Simulation summary

Q: What does SevenNet-0 (machine-learned potential) give for a (110) slab of ordered chalcopyrite zinc tin phosphide (6.0 Å film)?
A: The surface energy is 0.54 J/m2.

Task: estimate the r²SCAN+D3(BJ) result for a two-dimensional (2D) nanosheet of Hf2ZrSSe5 in Cm, No. 8 (1 layer).
Answer: cleavage energy 0.33 J/m2

Q: What does DFT-PBE give for Cl replacing Se in rock-salt lead selenide in Fm-3m, No. 225 (1 in 16)?
A: The substitution energy is -0.26 eV.

Task: estimate the PBE+D3(BJ) result for neutral Al on the As site (site 6 of 8) in Ga3AlAs4 in Pm, No. 6 (32-atom cell, from the pure elements) (remark: doubtful: it includes the strain energy of another functional's geometry).
Answer: formation energy 2.75 eV